PBEsol + transition-state theory with r2SCAN vibrations run on Si2V (P6222, #180), stoichiometric compound (remark: the same calculation in r2SCAN missed its lab check on diffusion in compounds; leaves out a mechanism that could be faster; a lower path may exist) finished: Ea of V net-transport diffusivity (not tracer) at 300 °C, ⊥ c = 6.93 eV, lg(D⊥c/(cm²/s)) of V, net-transport non-tracer diffusivity, T = 100 °C = -92.0, lg(D⊥c/(cm²/s)) of V, net-transport non-tracer diffusivity, T = 300 °C = -59.3, lg(D⊥c/(cm²/s)) of V, net-transport non-tracer diffusivity, T = 400 °C = -50.3